CuAl [C2/m] (stoichiometric crystal, cell with β = 125°) was studied in r²SCAN + transition-state theory with r²SCAN vibrations (remark: this method missed its lab check on diffusion in compounds; leaves out a mechanism that could be faster; a lower path may exist), where its activation energy for net-transport (not tracer) diffusion of Cu along the b axis at 300 °C equals 1.90 eV, its log10 of the mass-transport (non-tracer) diffusion coefficient of Cu along the b axis in cm²/s at 100 °C equals -26.6, its log10 of the mass-transport (non-tracer) diffusion coefficient of Cu along the b axis in cm²/s at 300 °C equals -17.7, its log10 of the mass-transport (non-tracer) diffusion coefficient of Cu along the b axis in cm²/s at 400 °C equals -15.2, its Arrhenius prefactor for net Cu transport diffusivity (not tracer diffusivity) along b equals 0.1 cm²/s and its ΔV* for Cu diffusion ∥ b (net transport, not tracer) equals 0.38 atomic volumes.

orthorhombic Al1 Cu3 [Pmmn] (stoichiometric composition, lattice parameter a smaller than b) was studied in RPBE + transition-state theory with r²SCAN vibrations (remark: the same calculation in r2SCAN missed its lab check on diffusion in compounds; leaves out a mechanism that could be faster; a lower path may exist), where its Arrhenius activation energy of the a-axis net-transport diffusion coefficient (not the tracer one) of Cu at 300 °C equals 1.62 eV, its log₁₀(Da / cm² s⁻¹) for net Cu transport at 100 °C (non-tracer) equals -23.3, its log₁₀(Da / cm² s⁻¹) for net Cu transport at 300 °C (non-tracer) equals -15.7 and its log₁₀(Da / cm² s⁻¹) for net Cu transport at 400 °C (non-tracer) equals -13.6.

trigonal Al3 Cu2 [P-3m1] (0.2 at% Cu above stoichiometry) was studied in r²SCAN + transition-state theory with r²SCAN vibrations (remark: this method missed its lab check on diffusion in compounds; a lower path may exist), where its Arrhenius activation energy of the c-axis mass-transport diffusion coefficient of Cu (not the tracer coefficient) at 300 °C equals 1.52 eV, its log₁₀(Dc / cm² s⁻¹) for net Cu transport at 100 °C (non-tracer) equals -21.9, its log₁₀(Dc / cm² s⁻¹) for net Cu transport at 300 °C (non-tracer) equals -15.1, its log₁₀(Dc / cm² s⁻¹) for net Cu transport at 400 °C (non-tracer) equals -13.2, its Arrhenius pre-exponential term for net Cu transport diffusivity along [001], not tracer diffusivity equals 0.02 cm²/s and its activation volume ΔV* of the net-transport diffusion coefficient of Cu along c (not the tracer coefficient) equals 1.12 atomic volumes.

Within PBEsol + transition-state theory with r²SCAN vibrations, CuAl2 [I4/mcm] (0.2 at.% excess Cu) (remark: the same calculation in r2SCAN missed its lab check on diffusion in compounds; a lower path may exist) is found to have an Arrhenius activation energy of the c-axis mass-transport diffusion coefficient of Cu (not the tracer coefficient) at 300 °C of 1.40 eV, a log₁₀(Dc / cm² s⁻¹) for net Cu transport at 100 °C (non-tracer) of -20.6, a log₁₀(Dc / cm² s⁻¹) for net Cu transport at 300 °C (non-tracer) of -14.0 and a log₁₀(Dc / cm² s⁻¹) for net Cu transport at 400 °C (non-tracer) of -12.2.